Calculated properties

Calculations on ZnCdO2 in P4/mmm (+3.6% biaxial strain in the (100) plane, other dimensions held) with SCAN yield a density of states within about 0.2 eV of the Fermi level of 0.098 states/eV per atom, an energy relative to the unstrained cell of 29.90 meV/atom and a mean in-plane stress, positive in tension of 11.19 GPa.
Calculations on W2C in Pbcn with PW91 yield a density of states within about 0.4 eV of the Fermi level of 0.486 states/eV per atom.
Calculations on Mg₃SeTe₂ in #119 with SevenNet-0 (machine-learned potential) yield a formation energy of -1.00 eV/atom.
With LAK, we obtain for Ru₂CaBaO₆ in #123 (at 10 GPa) a theoretical band gap of 0.00 eV.
With DFT (PBEsol), we obtain for a sheet of GaSBr a lattice constant a of 3.516 Å, a lattice constant b of 4.998 Å, a mean distance to the nearest neighbour of 2.443 Å, a height between the outermost atoms of 5.554 Å, a shortest distance from Ga to its first shell of neighbours of 2.393 Å and a longest distance from Ga to its first shell of neighbours of 2.543 Å.
With PBE+U, we obtain for Au₇GdCs₂ in #63 a lattice constant a of 4.788 Å, a lattice constant b of 11.47 Å and a lattice constant c of 20.73 Å.
Calculations on VMnAgF₆ in #5 with r2SCAN meta-GGA yield a net magnetic moment of 0.33 μB/atom.
Calculations on β-PdH (+0.8% biaxial strain parallel to (001)) with AM05 yield a density of states within about 0.2 eV of the Fermi level of 0.241 states/eV per atom and a mean Fermi velocity of 7.574 10⁵ m/s.